DFT results

[DFT-r2SCAN] nickel at the Σ13 (320)[001] symmetric tilt boundary of face-centered cubic Cu, substituting for Cu 2.5 Å from the boundary plane, one solute atom per 0.69 nm² (remark: this method missed its lab check): segregation energy relative to a substitutional site in bulk Cu (negative = favorable segregation) = 0.03 eV